Calculated properties

Formula & Space group & System & Theory & Result & experimental value \\
\hline
GaScIn2N4 & Cmmm & - & GW (G₀W₀@HSE06) & computed min. direct gap 1.999 eV & - \\
GeBiTe3 & R-3 & - & HSE06+D3(BJ) & atomic volume 31 Å³ per atom & - \\
TaCo2B2 & I4/mmm & -2.25% biaxial strain in the (110) plane & DFT-PBEsol & electronic DOS in a window of about ±0.2 eV centered on the Fermi energy 0.543 states/eV per atom; strain energy 22.16 meV/atom; average in-plane normal stress (+ tensile, − compressive) -17.51 GPa & - \\
BaCaBeSb2 & Cmc21 & at 1.5 GPa & DFT-HSE06 & atomic volume 29 Å³ per atom & - \\
WO3 (tungstic oxide) & P21/c & - & DFT-HSE06 & heat of formation -2.1 eV per atom & WO3 (yellow, P21/c): formation enthalpy -840 kJ/mol (298 K) \\
GaAlN2 & Pmc21 & -2% biaxial strain in the (001) plane & DFT-HSE06 & computed band gap 4.6 eV & - \\
rock-salt MgSe & Fm-3m & +3.6% uniaxial strain along [001] & DFT (LDA) & atomic volume 20 Å³ per atom & - \\
MgIrP & P-6m2 & - & optB88-vdW & atomic volume 17 Å³ per atom & - \\
SiGe3S4Se4 & P1 & - & HSE06+D3(BJ) & bulk modulus K 18 GPa & - \\
ZrReSe3Te & P3m1 & at 4 GPa & r2SCAN+rVV10 & electronic DOS in a window of about ±0.2 eV centered on the Fermi energy 0.586 states/eV per atom & - \\
Hf2TiS5Se & Cm & +1.5% uniaxial strain along [100] & HSE06+D3(BJ) & computed band gap 1.0 eV & - \\
Ca2Zn3La & P4/mmm & - & DFT-PBEsol & bulk modulus K 41 GPa & - \\